Simulation summary

| Crystal | System | Theory | Remark | Result |
|---|---|---|---|---|
| isolated neutral Cu–Zr atom pair | pair energy minus the sum of the isolated-atom energies, lowest state found | scalar-relativistic Hartree-Fock | not checked against measurements | two-body interaction energy at 2 Å separation 2.521 eV; two-body interaction energy at 2.2 Å separation 1.073 eV |
| isolated neutral F–S atom pair | pair energy minus the sum of the isolated-atom energies, lowest state found | scalar-relativistic CCSD(T) | not checked against measurements | two-body interaction energy at 0.35 Å separation 952.3 eV; two-body interaction energy at 0.4 Å separation 683.5 eV; two-body interaction energy at 0.45 Å separation 509.8 eV; two-body interaction energy at 0.5 Å separation 392.9 eV; two-body interaction energy at 0.6 Å separation 238.1 eV; two-body interaction energy at 0.7 Å separation 132.5 eV |
| isolated neutral O–Rb atom pair | pair energy minus the sum of the isolated-atom energies, lowest state found | scalar-relativistic CCSD(T) | not checked against measurements | two-body interaction energy at 1 Å separation 44.12 eV; two-body interaction energy at 1.1 Å separation 26.05 eV; two-body interaction energy at 1.2 Å separation 15.49 eV; two-body interaction energy at 1.3 Å separation 9.199 eV; two-body interaction energy at 1.4 Å separation 5.300 eV; two-body interaction energy at 1.5 Å separation 2.726 eV |
| isolated neutral Ti–Os atom pair | pair energy minus the sum of the isolated-atom energies, lowest state found | scalar-relativistic Hartree-Fock | not checked against measurements; lacks spin-orbit coupling, which matters here | two-body interaction energy at 1.6 Å separation 6.980 eV; two-body interaction energy at 1.8 Å separation 3.359 eV |